Calculated properties

formula, space group, case, functional, remark, result
defect chalcopyrite ZnGa2Se4, -, -, PBE+D3(BJ), -, hole eff. mass (directional harmonic avg.) 0.282 m₀
InB2N3, No. 36, -, DFT (PBEsol), doubtful, hole eff. mass (directional harmonic avg.) 1.363 m₀
SnGe3O8, No. 71, -, vdW-DF-cx, -, hole eff. mass (directional harmonic avg.) 1.369 m₀
PbGe3Si2N8, No. 5, -, mBJ, -, hole eff. mass (directional harmonic avg.) 1.545 m₀
scandium gallium tin oxide ScGaSnO5, No. 10, -, DFT (PBE), -, hole eff. mass (directional harmonic avg.) 5.334 m₀
scandium indium gallium oxide Sc2InGaO6, No. 8, +1.5% uniaxial strain along [010], DFT (r2SCAN), doubtful, hole eff. mass (directional harmonic avg.) 1.651 m₀
HfZrSiGeTe8, -, nanosheet, DFT (PBE), -, hole eff. mass (directional harmonic avg.) 0.205 m₀
zirconium tungsten oxide ZrWO5, No. 6, +2% biaxial strain in the (001) plane, rev-vdW-DF2, -, hole eff. mass (directional harmonic avg.) 1.965 m₀; E_strain 9.819 meV per atom; mean in-plane normal stress in the tension-positive convention 5.518 GPa
lithium cadmium tin sulfide Li2CdSnS4, No. 31, -, DFT (PBEsol), -, hole eff. mass (directional harmonic avg.) 0.739 m₀
InAu7O4, C2/m, -, DFT (PBE), doubtful, hole eff. mass (directional harmonic avg.) 1.032 m₀
copper zinc hafnium selenide Cu2ZnHfSe4, No. 121, at 4 GPa, DFT (PBEsol), doubtful, hole eff. mass (directional harmonic avg.) 1.063 m₀
lutetium niobium oxide LuNbO4, No. 115, -, mBJ, doubtful, hole eff. mass (directional harmonic avg.) 2.084 m₀